Calculated properties

BAlAsN (P3m1); r2SCAN; CBM effective mass 0.26 m_e
LuNaSSe (I41md), +1.5% uniaxial strain along [110]; PBE; CBM effective mass 0.38 m_e
AuBr (gold(I) bromide) (I41/amd), at 2 GPa; r2SCAN; CBM effective mass 0.69 m_e
Sc4InN5 (R-3m), -3% biaxial strain in the (0001) plane, other dimensions held; PBE (remark: doubtful: the gap is so narrow that the bands may be inverted); CBM effective mass 0.35 m_e